First-principles data

An Er-on-C substitution in β-silicon carbide (charge state +3, off-site Er (interstitial–vacancy-like), free-carrier scattering neglected, defect concentration 1×10²⁰ cm⁻³) was studied in r2SCAN + T-matrix and Boltzmann transport (remark: this method missed its lab check on dopants that give free carriers; the defect's scattering is probably a little low; may not be converged in the phonon mesh), where its κL (300 K, defect IFC perturbation only) equals 196 W m-1 K-1.